Crystal, Space group, System, lab value, Functional, Work function [eV]
Ti2Mo4CoAl, R-3m, (12-38) surface, -, r²SCAN, 4.00
La2PS, R-3m, (10-17) face, -, r²SCAN, 2.68
Ti9N7, P-1, (113) surface, -, r²SCAN, 3.08
PtIn2, Fm-3m, (331) face, -, r²SCAN, 4.31
ScSn2, P6222, (10-11) face, -, r²SCAN, 4.29
W2NiRu, Pmmn, "(001) surface, no spin", -, r²SCAN, 4.92
TiAl2Ge, Cmcm, (101) face, -, r²SCAN, 4.19
Hf3Os2Sb2, I4/mmm, (001) face, -, r²SCAN, 4.79
TaRe24Al4, I-43m, (310) surface, -, r²SCAN, 4.66
Hf4TaN5, I4/m, (100) surface, -, r²SCAN, 2.69
Sc2Ti3Ge3, P63/mcm, (0001) face, -, r²SCAN, 3.02
SrCoAl, P4/nmm, (001) face, -, r²SCAN, 2.06
ScHfOs2, Fm-3m, (331) surface, -, GGA-PBEsol, 4.10
CrB-type niobium monoboride, -, (001) face, NbB (Cmcm): work function 3.58 eV (extrapolated to 0 K from linear high-temperature dependence), r²SCAN, 3.41
Ti3ON3, Pm-3m, (111) face, -, r2SCAN+rVV10, 3.10
Na3Ti14N18, C2/m, (102) face, -, r²SCAN, 3.00